Crystal & Case & Functional & Remark & Bader charge on O in the ground state [e] & Bader charge on O in the core-hole state, including the charge of the hole [e] \\
\hline
hydroxyl-terminated monoclinic HfO$_{2}$ ($\bar{1}$11) (terminal OH: 2.3 nm⁻², bridging OH: 2.3 nm⁻², H$_{2}$O: 2.3 nm⁻²) & surface O atom (bonded to H and Hf, and to Mo of the adsorbate; accepting an H bond from O; 0.3 Å below the adsorbate-free surface's top heavy atom) beside intact adsorbed MoF6, adsorption density 0.76 nm⁻² & r2SCAN on r2SCAN+rVV10 geometries & a bond of the surface opens & -1.21 & -0.83 \\